Computed values

r²SCAN with a full core hole predicts that an O atom (neighbours Ga at 1.81 Å (which has 4 O), Zn at 1.86 Å (4 O), In at 2.07 Å (6 O)) in amorphous InGaZnO4 of low density (5.24 g/cm³) (defect-free, quenched sample 1, 1 eV broadening, energy scale calibrated to ZnO's measured peak) (remark: such values missed their lab check; a learned potential made the glass) has an onset of the O K-edge absorption (where the cross-section reaches 0.25 Mb) of 532.36 eV, a centroid of the O K-edge absorption (over 528 to 548 eV) of 538.61 eV, a peak energy of the O K-edge absorption (1st of 2 peaks) of 534.4 eV and a peak energy of the O K-edge absorption (2nd of 2 peaks) of 539.6 eV.